Sc5Co4Ni intermetallic (P4/mmm, No. 123), +2.4% uniaxial deformation along [100]; hybrid DFT (HSE06) (remark: doubtful: the cells may be in different spin or electronic states, so their differences needn't come from the stated change); magnetic moment 0.14 μ_B/atom